Simulation summary

- hydroxylated α-Al2O3(0001), with 15.3 bridging OH per nm², ordered monolayer of the aminosilane C15H33NSi (O-H* + R-SiMe2(NMe2) → O-SiMe2R* + HNMe2, R = undec-10-enyl), 3.41 molecules per nm², 2 per cell: optB88-vdW on rev-vdW-DF2 geometries (remark: this kind of calculation missed its lab check; such changes were mostly too negative) vacuum level shift ΔE_vac on coating, excluding band bending 0.76 eV
- pristine Au(111), ordered monolayer of the carboxylic acid C13H10O2 (R-COOH → RCOO* + ½ H2, R = biphenyl-4-yl), packing density 3.43 molecules/nm², 1 per supercell: r²SCAN+rVV10 on rev-vdW-DF2 geometries (remark: this kind of calculation missed its lab check; such changes were mostly too negative; without the herringbone reconstruction) Φ_coated − Φ_uncoated -0.53 eV